Calculated properties

[LDA] hexagonal MnCoSn₂ (space group P6/mmm, hexagonal), 120° spin structure (remark: doubtful): relative total energy (ferromagnetic start = 0) = 76.68 meV per Mn atom
[HSEsol] monoclinic MnPdSb₄ (space group P2/m, monoclinic), ↑↓↑↓ spin order (remark: doubtful: it includes the strain energy of another functional's geometry): relative total energy (ferromagnetic start = 0) = -3.566 meV per Mn atom
[r2SCAN] MnMoAs2 (space group Pmn21), spins 90° spiral (remark: doubtful): relative total energy (ferromagnetic start = 0) = 223.5 meV per Mn atom
[LDA+U] monoclinic MnSb₄Se₇ (space group C2/m, monoclinic), spin spiral with a rotation angle of 120° (remark: doubtful): relative total energy (ferromagnetic start = 0) = -0.986 meV per Mn atom
[mBEEF] trigonal Mn₂N (space group P-31m, trigonal), up-up-down spin configuration (remark: doubtful: it includes the strain energy of another functional's geometry): relative total energy (ferromagnetic start = 0) = -104.1 meV per Mn atom
[HSE06] cubic ZrMn₄In (space group F-43m, cubic), ↑↑↓↓ spin order (remark: doubtful: it includes the strain energy of another functional's geometry): relative total energy (ferromagnetic start = 0) = -106.9 meV per Mn atom
[HSE06] tetragonal CsK₂MnSe₄ (space group I-42m, tetragonal), up-up-down spin configuration (remark: doubtful): relative total energy (ferromagnetic start = 0) = -7.449 meV per Mn atom
[LDA] Hf2MnNi3 (space group R-3m), spins up-up-down-down (remark: doubtful): relative total energy (ferromagnetic start = 0) = 55.54 meV per Mn atom
[HSE06] hexagonal MnSe (space group P6₃/mmc, hexagonal), ↑↑↓↓ spin order (remark: doubtful: the result may owe much to the strain of another method's geometry): relative total energy (ferromagnetic start = 0) = -166.8 meV per Mn atom
[r2SCAN] tetragonal MnIr₃ (space group I4/mmm, tetragonal), up-up-down spin configuration (remark: doubtful): relative total energy (ferromagnetic start = 0) = -93.77 meV per Mn atom
[r2SCAN] rhombohedral Hf₂Mn₃Ir (space group R-3m, rhombohedral), up-up-down spin configuration (remark: doubtful: it includes the strain energy of another functional's geometry): relative total energy (ferromagnetic start = 0) = -136.4 meV per Mn atom
[HSE06] tetragonal CaMnRuSi₂ (space group I-4m2, tetragonal), up-up-down spin configuration (remark: doubtful): relative total energy (ferromagnetic start = 0) = 149.9 meV per Mn atom